Computed values

surface reaction CH3CH2CH3_ads → CH3CH2CH2_ads + H_ads on C54-type TiSi2(131) terminated by both Si and Ti atoms (axis convention a < b < c) by r2SCAN+rVV10//rev-vdW-DF2 (remark: not checked against measurements) => reaction energy (each species adsorbed separately) 0.21 eV
cleavage of chlorine from surface-bound Ta(CH3)2Cl2, with Ta(CH3)2Cl and Cl both staying adsorbed, on TaSi2(10-12) terminated by silicon by rev-vdW-DF2 (remark: this method puts whole depositions too far uphill; the surface itself rearranges) => reaction energy (each species adsorbed separately) -0.64 eV
Al(CH3)I* → AlI* + CH3* on Al-terminated Al3Ti(110) by r2SCAN+rVV10//rev-vdW-DF2 (remark: this method puts whole depositions too far uphill) => reaction energy (each species adsorbed separately) 0.56 eV
Si(100) 2×1 with both atoms of every dimer bearing one Cl, etch step (*Si)2GeCl2 → the surface without it + GeCl2(g) (GeCl2 leaving; once the site has reacted with 1 Cl2; Ge in place of the reacting Si atom), 1.18 nm² surface cell by HSE06-D3(BJ)//r2SCAN+rVV10 (remark: not checked against measurements; includes the strain of a crowded layer) => reaction energy (to the adsorbed products, before desorption) 0.44 eV
the reaction CH2NCH2* → CH2NCH* + H* on Ni/Si-terminated NiSi(111) by r2SCAN+rVV10//rev-vdW-DF2 (remark: not checked against measurements) => reaction energy (each species adsorbed separately) 0.05 eV
H loss from cyclo[C(CHCH)CCCHCHCH]* to the surface, giving cyclo[C(CHC)CCCHCHCH]* + H*, on Mo(321) by rev-vdW-DF2 (remark: not checked against measurements) => reaction energy (each species adsorbed separately) -0.50 eV
the reaction Hf(HN(CH3)2)(N(CH3)2)N* → Hf(N(CH3)2)N* + HN(CH3)2* on Hf/N-terminated HfN(100) by optB88-vdW//rev-vdW-DF2 (remark: this method puts whole depositions too far uphill; the program warned about an electronic state) => reaction energy (each species adsorbed separately) 0.22 eV
cleavage of hydrogen from surface-bound CH2CCH2, with CH2CCH and H both staying adsorbed, on NiSi2(111) terminated by silicon by optB88-vdW//rev-vdW-DF2 (remark: not checked against measurements) => reaction energy (each species adsorbed separately) 0.71 eV
MeC(NMe)2* + CH3CH2OH* → MeC(NMe)(NHMe)* + CH3CH2O* on Rh(111), HMe-amd: N,N'-dimethylacetamidine, Me-amd: N,N'-dimethylacetamidinate by RPBE//rev-vdW-DF2 (remark: not checked against measurements) => reaction energy (each species adsorbed separately) 0.33 eV
amorphous Al2O3 surface with an OH density of 7.2 nm⁻², reaction O-[C4H12NSi]* + HfCl4 → O-HfCl3* + [C4H12NSi]Cl at a full inhibitor layer of bis(dimethylamino)dimethylsilane (bound by SiMe2(NMe2)2 + H* → SiC4H12N* + C2H7N; 1.8 per nm²), 1.11 nm² supercell by rev-vdW-DF2//r2SCAN+rVV10 (remark: not checked against measurements; one patch of a glass that a learned potential made; the slab has a lower form) => reaction energy (from the separated reactants to the adsorbed products) -0.12 eV
amorphous HfO2 surface with an OH density of 6.7 nm⁻², reaction O-H* + ZrCp(NMe2)3 → O-Zr(C5H5)(NMe2)2* + HNMe2 (ZrCp(NMe2)3 = (cyclopentadienyl)tris(dimethylamido)zirconium), 1.19 nm² supercell by r2SCAN+rVV10 (remark: not checked against measurements; one patch of a glass that a learned potential made) => reaction energy (from the separated reactants to the adsorbed products) -1.60 eV, reaction energy (from the separated reactants to the separated products) -1.15 eV, reaction energy (from the separated reactants to the separated products, with the surface annealed) -1.26 eV, desorption energy of the gaseous product 0.45 eV
the reaction cyclo[CCH2CHCHCHCHCHCH]* → CH2CCHCHCHCHCHCH* on Al-terminated θ-CuAl2(001) by rev-vdW-DF2 (remark: not checked against measurements) => reaction energy (each species adsorbed separately) -0.73 eV
reaction iPr-dad* → CH3CH(CH3)NCHCHNC(CH3)CH3* + H* on Al/Co-terminated CoAl(110), iPr-dad: 1,4-diisopropyl-1,4-diazabutadiene by r2SCAN+rVV10//rev-vdW-DF2 (remark: not checked against measurements; the slab's lower magnetic state isn't used) => reaction energy (each species adsorbed separately) -0.23 eV
surface reaction Ti(NH3)Cl(ads) → Ti(HCl)(NH2)(ads) on TiN(100) with N/Ti termination by RPBE//rev-vdW-DF2 (remark: this method puts whole depositions too far uphill) => reaction energy (each species adsorbed separately) 1.67 eV
reaction CH3OH* + F* → CH3O* + HF* on the W(110) surface by RPBE//rev-vdW-DF2 (remark: not checked against measurements) => reaction energy (each species adsorbed separately) 0.23 eV
SiH3CH3* → CH3* + SiH3* on Si-terminated CoSi2(111) by optB88-vdW//rev-vdW-DF2 (remark: not checked against measurements) => reaction energy (each species adsorbed separately) -0.61 eV
amorphous SiO2 with 4.1 OH per nm², reaction [C4H9O3P]H* + Ru(EtCp)(dmpd) → [C4H9O3P]Ru(EtCp)* + Hdmpd (Ru(EtCp)(dmpd) = (2,4-dimethylpentadienyl)(ethylcyclopentadienyl)ruthenium) at a full inhibitor layer of butylphosphonic acid (bound by BuPO3H2 + OH* → PC4H10O3* + H2O; 3.4 per nm²), 1.45 nm² cell by ωB97M-V//r2SCAN+rVV10 (remark: not checked against measurements; one patch of a glass that a learned potential made; the slab has a lower form) => reaction energy (from the separated reactants to the adsorbed products) -0.55 eV
Ru(C2H5)(ads) → Ru(ads) + C2H5(ads) on Ru(0001) by RPBE//rev-vdW-DF2 (remark: this method puts whole depositions too far uphill) => reaction energy (each species adsorbed separately) 0.41 eV
reaction of adsorbed Ta(CH3CH(CH2)CH3)Br4 with adsorbed H to give adsorbed TaBr4 and CH3CH(CH3)CH3 on Al-terminated Al3Ta(110) by optB88-vdW//rev-vdW-DF2 (remark: this method puts whole depositions too far uphill) => reaction energy (each species adsorbed separately) -1.73 eV
amorphous Si3N4 with 4.3 NH2 and 4.3 NH per nm², reaction N-H* + SiHCl3 → N-SiCl3* + H2, 1.16 nm² cell by rev-vdW-DF2//r2SCAN+rVV10 (remark: not checked against measurements; its edge-sharing tetrahedra may be unusually reactive; one patch of a glass that a learned potential made; other bonds change too; the slab has a lower form) => reaction energy (from the separated reactants to the adsorbed products) -1.04 eV, reaction energy (from the separated reactants to the separated products) -0.95 eV, desorption energy of the gaseous product 0.09 eV
SiH3N(CH3)2* -> SiH2N(CH3)2* + H* on PtSi(011) with Si termination, in the b < a < c setting by rev-vdW-DF2 (remark: not checked against measurements) => reaction energy (each species adsorbed separately) -1.08 eV
C2H5* dissociation to C2H4* + H* at the (111) surface of iridium by r2SCAN+rVV10//rev-vdW-DF2 (remark: not checked against measurements) => reaction energy (each species adsorbed separately) -0.38 eV
Si0.5Ge0.5(100) 2×1 with a single F bonded to each dimer atom, etch step (*Ge)2SiF2 → the surface without it + SiF2(g) (SiF2 leaving; once the site has reacted with 1 F2), bonded neighbors of one Si in the initial state: F (1.58 Å), F (1.59 Å), Ge (2.37 Å), Ge (2.37 Å), lateral cell area 1.22 nm² by HSE06-D3(BJ)//r2SCAN+rVV10 (remark: r2SCAN+rVV10 missed its lab check on desorption; one random arrangement of the alloy) => reaction energy (to the separated products) 2.88 eV
amorphous TiO2 with 4.1 OH per nm², carrying the product of O-H* + Ru(EtCp)2 → O-Ru(EtCp)* + EtCpH, reaction Ru(EtCp)* + H2 → RuH* + EtCpH, 1.46 nm² cell by optB88-vdW//r2SCAN+rVV10 (remark: not checked against measurements; one patch of a glass that a learned potential made; other bonds change too) => reaction energy (from the separated reactants to the adsorbed products) -0.15 eV, reaction energy (from the separated reactants to the separated products) 2.19 eV, desorption energy of the gaseous product 2.34 eV